- hydrogen-terminated silicon (100)-(2×1) with one hydrogen atom at each end of every dimer, band of the rock of CH3 bonded to N (mixed with the rock of CH3 bonded to C; the lower in wavenumber of 2 such; 2 modes per cell) at the reacting site after the step Si-H* + Hf(NEtMe)4 → Si-NEtMe* + HfH(NEtMe)3, supercell cross-section 1.2 nm²: PBEsol (remark: the product may have lower forms) intensity-weighted harmonic frequency ΣI_iω_i/ΣI_i 1076 cm^-1
- alpha-quartz SiO2 (space group P3221), (F_O + Va_Si) complex, charge 0, C1 symmetry, local vibrational mode: the highest of 2, mainly a stretch of O-O, in a phonon gap: PBEsol at r2SCAN's lattice (remark: its lab check passed, but had no case like this) harmonic frequency 935 cm^-1